Calculated properties

Formula & System & Theory & Remark & Binding energy (positive if bound) relative to 2 separate atoms of interstitial F 7.1 Å into the amorphous Al2O3 (Fermi level at the VBM of Si) [eV] & Binding energy (positive if bound) relative to 2 separate atoms of interstitial F 7.1 Å into the amorphous Al2O3 (Fermi level at mid-gap of Si) [eV] & Binding energy (positive if bound) relative to 2 separate atoms of interstitial F 7.1 Å into the amorphous Al2O3 (Fermi level at the CBM of Si) [eV] \\
\hline
an O vacancy with added 2 F near the interface of Al2O3 on Si(001) & 0.2 Å into the amorphous Al2O3 from interface 1, the upper (001) face of Si against Al2O3 & r2SCAN meta-GGA & one site in one model; not checked against measurements & 1.06 & 0.30 & -0.45 \\